DFT results

Compound & Space group & Case & Functional & Remark & Calculated largest spacing between adjacent energy levels near the Fermi level [eV] & Calculated HOMO-LUMO gap [eV] & lab value \\
\hline
ordered AlP0.6Sb0.4 & I-4m2, No. 119 & - & PBE+D3 & - & 0.886 & 0.886 & - \\
layered hexagonal AlN & - & - & PBE+rVV10L & - & 3.203 & 3.203 & AlN (P63mc): band gap = 6.02 eV (298 K, direct) \\
InGa2Al2As5 & R3m, No. 160 & - & r2SCAN & - & 0.859 & 0.859 & - \\
MgGe2Br6 & P-3m1, No. 164 & substitutional In impurity at the Ge site (InGe), substituted fraction x = 1/8 & LDA & doubtful: the moment doesn't fit the electron count, so bands are partly filled on this k-mesh & 0.857 & 0.000 & - \\
ordered Ge0.5Si2.5N4 & Pm, No. 6 & - & AM05 & - & 3.836 & 3.836 & - \\
Bi2Sb2SeTe5 & - & neutral Te-on-Sb antisite (next to 6 Te) in a sheet, 20-atom cell & HSE06 & - & 0.465 & 0.000 & - \\
Si & - & substitutional Ga impurity (GaSi), substituted fraction x = 1/32 & r2SCAN & - & 0.690 & 0.000 & undoped Si (diamond structure, Fd-3m): band gap = 1.12 eV \\
ordered Sn0.5Si0.5O2 & I-4, No. 82 & - & SCAN & - & 3.794 & 3.794 & - \\
LaY5O9 & Cm, No. 8 & - & PBEsol & - & 3.800 & 3.800 & - \\
Mg2SO & P4/mmm, No. 123 & substitutional Cl impurity at the S site (ClS), +0.5% (001) epitaxial strain, dopant fraction 1/8 & PBEsol & - & 2.946 & 0.000 & - \\
ordered AlAs0.5P0.5 & P3m1, No. 156 & substitutional In impurity at the Al site (InAl) (site 5 of 6), substituted fraction x = 1/18 & r2SCAN & - & 1.425 & 1.425 & - \\
Na2Li2TeSe & R3m & neutral Se vacancy, 24-atom cell & r2SCAN & doubtful: the cell isn't fully relaxed & 0.967 & 0.967 & - \\